DFT results

r2SCAN run on tetragonal ScTiO (P4/nmm) finished: computed E_g = 0.00 eV
HSEsol run on (100)-oriented tetragonal CaScPt2Al surface (I-4m2), film thickness 10.4 Å finished: computed E_g = 0.00 eV